Simulation summary

orthorhombic potassium cadmium trifluoride [Pnma, No. 62], electron transport
functional: r²SCAN+SOC
Seebeck coefficient (1e+18 cm⁻³ doping, 900 K): -546 uV/K
Seebeck coefficient (1e+19 cm⁻³ doping, 900 K): -350 uV/K
Seebeck coefficient (1e+20 cm⁻³ doping, 900 K): -165 uV/K

CuHgInTe3 [Cm], electrons
functional: r²SCAN+SOC
remark: The undoped crystal's own electrons and holes change the coefficient by 10 μV/K or more up to 10¹⁸ per cm³ at 300 K, up to 10¹⁸ at 600 K and up to 10¹⁹ at 900 K, and the second set's often at heavier doping and lower temperature too. Those values hang on the gap, and on giving electrons and holes the same relaxation time. r2SCAN usually makes a gap too narrow. HSE06 gives these bands a gap of 0.34 eV
Seebeck coefficient (1e+18 cm⁻³ doping, 900 K): -82 uV/K
Seebeck coefficient (1e+19 cm⁻³ doping, 900 K): -124 uV/K
Seebeck coefficient (1e+20 cm⁻³ doping, 900 K): -150 uV/K

HoNaS2 [R-3m, No. 166], electron transport
functional: r²SCAN+SOC
Seebeck coefficient (1e+18 cm⁻³ doping, 900 K): -680 uV/K
Seebeck coefficient (1e+19 cm⁻³ doping, 900 K): -482 uV/K
Seebeck coefficient (1e+20 cm⁻³ doping, 900 K): -288 uV/K
Seebeck coefficient (1e+21 cm⁻³ doping, 900 K): -119 uV/K

ScSbTe3 [Pnma, No. 62], electron transport
functional: HSE06+SOC
Seebeck coefficient (1e+18 cm⁻³ doping, 900 K): -492 uV/K
Seebeck coefficient (1e+19 cm⁻³ doping, 900 K): -419 uV/K
Seebeck coefficient (1e+20 cm⁻³ doping, 900 K): -224 uV/K
Seebeck coefficient (1e+21 cm⁻³ doping, 900 K): -56 uV/K